Computed values

Q: What does GGA-PBEsol give for the band of the symmetric C-H stretch of CH3 bonded to Si (3 modes per cell) at the reacting site before the step O-SiMe3* + AlCl3 → O-AlCl2* + SiMe3Cl (earlier: SiMe3(NMe2) binds at O-H and loses NMe2 as HNMe2) on α-cristobalite SiO2(101) with a single-silanol density of 4.9 nm⁻² (in-plane cell area of 1.6 nm²) (remark: not checked against measurements; rough, from few k-points)?
A: The infrared intensity (per cell, summed over both in-plane directions) is 7.0 km/mol.